DFT results

According to r2SCAN, migration of the Ar interstitial in titanium in P6_3/mmc (transition state (highest barrier) for (001) in-plane diffusion, Ar surrounded by 6 Ti, host Ti off its lattice positions) has an energy ħω of the lower of the two Ar modes transverse to the diffusion path (frozen lattice) of 12 meV and a higher vibrational energy ħω of Ar perpendicular to the migration path (host atoms fixed) of 45 meV.